Calculated properties

r2SCAN run on MoNbSi (Pnma) finished: calculated band gap = 0.00 eV
r2SCAN run on RbCd(NO2)3 (R3) finished: electrons per atom (filled shells, Rb 4p) = 6.0, band centre from the valence band top (filled shells, Rb 4p) = -9.54 eV, electrons per atom (filled shells, Cd 4d) = 10, band centre from the valence band top (filled shells, Cd 4d) = -6.93 eV, electrons per atom (filled shells, N 2p) = 2.6, band centre from the valence band top (filled shells, N 2p) = -6.73 eV
r2SCAN run on AlSc5 (Cmmm) finished: formation energy = -0.14 eV/atom
r²SCAN+rVV10 run on C5H4O3 (P2_12_12_1) finished: formation energy = -0.46 eV/atom